| Crystal | System | Method | d_min(P_ads···Cl_surf), nonbonded [Å] | Maximum change in P–H bond length upon adsorption [Å] |
|---|---|---|---|---|
| PH3 adsorbed on Cu(100) with 0.5 ML Cl in fourfold hollow sites, c(2×2) | 0.99 intact molecules per nm² | r²SCAN+rVV10 | 3.56 | 0.001 |